Computed values

formula & space group & method & remark & result \\
\hline
trigonal PtTlSbO$_{6}$ & P312, #149 & TM & - & enthalpy of formation -1.1 eV atom⁻¹ \\
tetragonal TlAg$_{4}$Sc$_{5}$ & P4/mmm, #123 & DFT (PBEsol) & - & volume per atom 20 Å³ per atom \\
orthorhombic Zn$_{3}$Pb$_{2}$S$_{2}$Se$_{3}$ & Imm2, #44 & DFT (r2SCAN) & doubtful & hole effective mass (harmonic mean over directions) 0.494 mₑ \\
rhombohedral rubidium lead bromide & R$\bar{3}$c, #167 & DFT (r2SCAN) & - & conduction-band effective mass 0.43 mₑ \\